Computed values

| Compound | Symmetry | System | Theory | Remark | Mean discharge potential against lithium with a lower cut-off of 0.05 V from the random-phase approximation (RPA) [V] |
|---|---|---|---|---|---|
| scandium zirconium sulfide (Sc2ZrS4) | Cmmm | reaction: anode_Li | the RPA on a reaction (on r2SCAN's orbitals, with some energies from r2SCAN+rVV10) | from its rivals | 0.54 |